| Formula | Space group | System | Functional | Remark | Result |
|---|---|---|---|---|---|
| rhombohedral La<sub>2</sub>AgC | R-3m, no. 166 | at the lattice parameters of Y<sub>2</sub>AgC | DFT (PBEsol) | - | N(E) within ~0.2 eV of E<sub>F</sub> 0.651 states/eV per atom; average band velocity magnitude at E<sub>F</sub> 3.416 10⁵ m/s; ħω_p (directional average) 3.589 eV; ω<sub>p</sub> (basal plane) 4.109 eV; ħω_p,c 2.209 eV; direction-averaged resistivity scaling figure of merit (ρ<sub>0λ</sub>) 16.15 10⁻¹⁶ Ω m² |
| hexagonal SrPdP | P6<sub>3</sub>/mmc, no. 194 | - | hybrid DFT (HSE06) | - | N(E) within ~0.2 eV of E<sub>F</sub> 0.259 states/eV per atom |
| orthorhombic CrB<sub>4</sub> | Immm, no. 71 | (001) plane strained biaxially by +0.8% | DFT (PBEsol) | - | N(E) within ~0.2 eV of E<sub>F</sub> 0.111 states/eV per atom; strain energy per atom 1.948 meV atom⁻¹; half-trace of the in-plane stress tensor (compression negative) 5.176 GPa |
| rutile RuO<sub>2</sub> | - | +0.5% [100] uniaxial strain | AM05 | - | N(E) within ~0.2 eV of E<sub>F</sub> 0.588 states/eV per atom; strain energy per atom 0.048 meV atom⁻¹; uniaxial stress (+ tensile, − compressive) 0.411 GPa |
| NiAu2CuSn2 | Immm | at 8 GPa | vdW-DF | - | N(E) within ~0.2 eV of E<sub>F</sub> 0.438 states/eV per atom |
| cubic V<sub>2</sub>MoRh | Fm-3m, no. 225 | - | DFT (PBEsol) | - | N(E) within ~0.2 eV of E<sub>F</sub> 1.275 states/eV per atom; G<sub>H</sub> 100.1 GPa; Young's modulus (Voigt–Reuss–Hill average) 265.0 GPa; elastic stiffness c11 403.7 GPa; elastic stiffness c12 174.0 GPa; elastic stiffness c44 91.33 GPa |
| orthorhombic Zr<sub>5</sub>Ir | Cmmm, no. 65 | - | WC | - | N(E) within ~0.2 eV of E<sub>F</sub> 1.504 states/eV per atom |
| cubic MoNiAl<sub>2</sub> | Fm-3m, no. 225 | (001) plane strained biaxially by +2% | BEEF-vdW | - | N(E) within ~0.2 eV of E<sub>F</sub> 0.907 states/eV per atom; average band velocity magnitude at E<sub>F</sub> 3.544 10⁵ m/s; ħω_p (directional average) 5.295 eV; ω<sub>p</sub> (basal plane) 5.378 eV; ħω_p,c 5.126 eV; direction-averaged resistivity scaling figure of merit (ρ<sub>0λ</sub>) 7.293 10⁻¹⁶ Ω m² |
| CaTiPt2In | I-4m2 | - | OFR2 | - | N(E) within ~0.2 eV of E<sub>F</sub> 0.907 states/eV per atom |
| tetragonal Cd<sub>4</sub>S<sub>2</sub>SeTe | P4mm, no. 99 | - | hybrid DFT (HSE06) | - | N(E) within ~0.2 eV of E<sub>F</sub> 0.065 states/eV per atom |
| orthorhombic FeCd<sub>2</sub> | Cmcm, no. 63 | at the lattice parameters of FeZn<sub>2</sub> | hybrid DFT (HSE06) | - | N(E) within ~0.2 eV of E<sub>F</sub> 0.266 states/eV per atom; spin polarisation of the electronic states near the Fermi level -16.48 %; highest spin magnetic moment among all atomic sites 2.889 μ_B |
| orthorhombic ZrNb<sub>2</sub>WP<sub>4</sub> | Pmm2, no. 25 | at the lattice parameters of TaNb<sub>2</sub>WP<sub>4</sub> | hybrid DFT (HSE06) | - | N(E) within ~0.2 eV of E<sub>F</sub> 0.222 states/eV per atom |
| hexagonal Ag<sub>4</sub>Pt<sub>2</sub>GaSi | P-6m2, no. 187 | - | hybrid DFT (HSE06) | - | N(E) within ~0.2 eV of E<sub>F</sub> 0.375 states/eV per atom |
| NbWGeC3 | P3m1 | - | WC | - | N(E) within ~0.2 eV of E<sub>F</sub> 0.444 states/eV per atom |
| monoclinic Pd<sub>3</sub>PtSn<sub>4</sub> | Pm, no. 6 | - | HSE12s+SOC | - | N(E) within ~0.2 eV of E<sub>F</sub> 0.228 states/eV per atom |
| rhombohedral ZrPtSi<sub>2</sub> | R-3m, no. 166 | - | DFT-LDA | - | N(E) within ~0.2 eV of E<sub>F</sub> 0.227 states/eV per atom; average band velocity magnitude at E<sub>F</sub> 5.432 10⁵ m/s |
| L11 PtCu | R-3m | at 9 GPa | DFT (PBEsol) | - | N(E) within ~0.2 eV of E<sub>F</sub> 0.412 states/eV per atom; average band velocity magnitude at E<sub>F</sub> 7.554 10⁵ m/s |
| SrPdGa3 | I4mm | - | r²SCAN+rVV10 | - | N(E) within ~0.2 eV of E<sub>F</sub> 0.380 states/eV per atom |
| Pd2AuIn | P4/mmm | - | r²SCAN+SOC | - | N(E) within ~0.2 eV of E<sub>F</sub> 0.175 states/eV per atom |
| V2CGe | R-3m | - | DFT (PBEsol) | - | N(E) within ~0.2 eV of E<sub>F</sub> 0.925 states/eV per atom; average band velocity magnitude at E<sub>F</sub> 3.298 10⁵ m/s; ħω_p (directional average) 5.411 eV; ω<sub>p</sub> (basal plane) 5.513 eV; ħω_p,c 5.200 eV; direction-averaged resistivity scaling figure of merit (ρ<sub>0λ</sub>) 6.855 10⁻¹⁶ Ω m² |
| orthorhombic Rb<sub>2</sub>AuBr<sub>3</sub>Cl | Amm2, no. 38 | - | hybrid DFT (HSE06) | - | N(E) within ~0.2 eV of E<sub>F</sub> 0.445 states/eV per atom |
| tetragonal TaMo<sub>2</sub>W<sub>3</sub> | P4/mmm, no. 123 | - | vdW-DF2 | - | N(E) within ~0.2 eV of E<sub>F</sub> 0.492 states/eV per atom |
| tetragonal TaNi<sub>6</sub>Sn | P4/mmm, no. 123 | at the lattice parameters of TaPt<sub>6</sub>Sn | r²SCAN+rVV10 | - | N(E) within ~0.2 eV of E<sub>F</sub> 0.700 states/eV per atom |
| tetragonal Ti<sub>3</sub>Mo | P4/nmm, no. 129 | - | SCAN+rVV10 | doubtful | N(E) within ~0.2 eV of E<sub>F</sub> 1.746 states/eV per atom |